When V3CrIr4 [P4/mmm] is calculated with r2SCAN, the volume is 14 Å³/atom.
We ran r2SCAN on Ba3SrTa2O9 [P63/mmc] and found that its magnetic moment is 0.0 μB/atom.
We ran r2SCAN on Ba3W2O9 [R-3c] and found that its bulk modulus is 77 GPa.
We ran r²SCAN+rVV10 on ZnC6O8N2·2H2O [C2/c] and found that its bulk modulus is 24 GPa.